Computed values

| Crystal | Case | Functional | Remark | Result |
|---|---|---|---|---|
| methylated amorphous SiO2 with 2.8 Si-CH3/nm² and 1.4 OH/nm² (model of SiOCH) | reaction [C5H15N2Si]* + Ru(tmm)(CO)3 → [C5H15N2Si]Ru(tmm)(CO)2* + CO (Ru(tmm)(CO)3 = tricarbonyl(trimethylenemethane)ruthenium) at a full inhibitor layer of tris(dimethylamino)(methyl)silane (bound by SiMe(NMe2)3 + H* → SiC5H15N2* + C2H7N; 0.7 per nm²), 1.45 nm² cell, gas at 10 Pa | transition-state theory on optB88-vdW//r2SCAN+rVV10 | not checked against measurements; an unconfirmed saddle; one patch of a glass that a learned potential made; the slab may have a lower form; with estimated vibrations | log10 of the forward rate constant from the adsorbed state (s⁻¹) at 250 °C -6.1 |
| the gas-phase dissociation NbOF2 → NbF2 + O | - | B2GP-PLYP-D3(BJ)//ωB97X-D3(BJ) | not checked against measurements | ΔE_diss(0 K) 7.39 eV |
| CH3C on IrAl(110) with mixed Al/Ir termination | 1.02 nm² cell | RPBE//rev-vdW-DF2 | not checked against measurements; lies above a mixture of thinner and denser layers in rev-vdW-DF2 | average formation energy per adsorbate at a coverage of 8.8 nm⁻², relative to gas-phase CH4 and H2 3.29 eV |
| amorphous Si3N4 with 4.3 NH2 and 4.3 NH per nm² | SiHCl3 adsorbed, 1.16 nm² cell | rev-vdW-DF2//r2SCAN+rVV10 | not checked against measurements; includes a surface proton's move; one patch of a glass that a learned potential made; the slab has a lower form | adsorption energy for molecular (undissociated) adsorption, negative if favourable -0.86 eV |
| Ga_Al point defect close to the interface of amorphous Al2O3 on amorphous InGaZn4O7 | 2.0 Å into the amorphous Al2O3 from interface 1, at a site bonded to 4 O | HSE06 hybrid DFT | one site in one model | net magnetic moment (spin only) in charge state 0 0.00 μB; Ga–O bond length, the shortest bond of the Ga atom, in charge state 0 1.837 angstrom; Q(Ga) from IAO analysis, charge state 0 1.11 e |
| gas-phase reaction SeMe(tBu) → SeMe + tBu | - | a collision-limit estimate on PBE0-D3(BJ) | not checked against measurements | log10(k∞,max/s⁻¹) at 200 °C -6.1; log10(k∞,max/s⁻¹) at 300 °C -1.6; log10(k∞,max/s⁻¹) at 400 °C 1.5 |
| step in which adsorbed CH2CHCHO and adsorbed O react to give adsorbed CH2CHCO and adsorbed OH on Ru(0001) | - | harmonic transition-state theory on r2SCAN+rVV10//rev-vdW-DF2 | the same calculation in rev-vdW-DF2 missed its lab check on barriers | log10 k_fwd (s⁻¹ per site, unit coverages) at 200 °C -1.7; log10 k_fwd (s⁻¹ per site, unit coverages) at 300 °C 0.9; log10 k_fwd (s⁻¹ per site, unit coverages) at 400 °C 2.7; log₁₀(k_−1/s⁻¹), reverse step, per site with θ = 1 for each reacting adsorbate, T = 300 °C 4.0 |
| rutile-phase TiO2 containing 3 Ga and 3 Ta in place of Ti atoms per 8 formula units | one quasi-random cell, stress-free, space group Imm2, the ideal rutile cell's axes a ≤ b | DFT (PBEsol) | not checked against measurements; its symmetry isn't settled; undoped rutile TiO2 comes out much too soft; includes local shifts around the defects | average polar shift of Ti in the a direction 0.000 angstrom; mean polar off-centring of titanium along the b axis 0.000 angstrom; c component of the average Ti polar displacement 0.118 angstrom |
| Be/Ge co-substituted wurtzite GaN with cation-site fractions of 8.33% Be and 8.33% Ge | stress-free, one quasi-random Ga40Be4Ge4N48 cell | r2SCAN+rVV10 | - | mean Z*_⊥(Ga), perpendicular to c 2.63 e; average Born effective charge of Ga, ∥ c 2.77 e; mean Z*_⊥(Be), perpendicular to c 1.85 e; average Born effective charge of Be, ∥ c 1.96 e; mean Z*_⊥(Ge), perpendicular to c 3.12 e; average Born effective charge of Ge, ∥ c 3.13 e |
| m-zirconium dioxide | O–H complex (O_i–H_i), charge 0, spin 1/2, about C1 symmetry, nucleus: Zr with 8 O at 2.06 to 2.36 Å, 4.26 Å from the atom with the most spin | HSE06 hybrid DFT | this charge is never the stable one; the isotropic part is numerically unsure by about 3 MHz; the isotropic part lacks core polarization | smallest-magnitude principal value of the ⁹¹Zr hyperfine tensor -2.97 MHz; intermediate-magnitude principal value of the ⁹¹Zr hyperfine tensor -3.14 MHz; ⁹¹Zr hyperfine interaction tensor eigenvalue of greatest magnitude -9.05 MHz |
| near-interface oxygen vacancy in a-HfO2/a-Al2O3 | 1.9 Å into the amorphous HfO2 from interface 1, total charge +1, reaction: H in the O vacancy → the vacancy + H on a nearby anion | HSE06 hybrid DFT | one path at one site in one model; not checked against measurements | forward activation energy 3.20 eV; energy of the transition state relative to the final state 0.44 eV; energy difference between final and initial states, E_f − E_i 2.76 eV |
| amorphous InGaZnO4 with 6.9 OH per nm² | reaction O-H* + O-Zr(C5H5)(NMe2)2* → (O)2Zr(C5H5)(NMe2)* + HNMe2 (later ligand exchange; following O-H* + ZrCp(NMe2)3 → O-Zr(C5H5)(NMe2)2* + HNMe2; the grafted Zr is bonded to two O of the surface), 1.16 nm² cell | transition-state theory on HSE06-D3(BJ)//r2SCAN+rVV10 | r2SCAN+rVV10 missed its lab check on barriers; a higher saddle may lie on the way; may be largely strain; one patch of a glass that a learned potential made; the products lie above the transition state | lg(k/s⁻¹) at 100 °C 2.8; lg(k/s⁻¹) at 200 °C 4.8; lg(k/s⁻¹) at 300 °C 6.1; lg(k/s⁻¹) at 400 °C 7.1 |